First-principles data

Pt2Ti4B9 (P3m1); r2SCAN; E_form: -0.83 eV per atom
In20Bi11AgO48 (C2); r2SCANh; E_form: -1.46 eV per atom
Au2PdCs2 (Cmcm); r2SCAN+rVV10; E_form: -0.19 eV per atom
Mo12AlLu6GdO48 (P1); r2SCAN; E_form: -2.67 eV per atom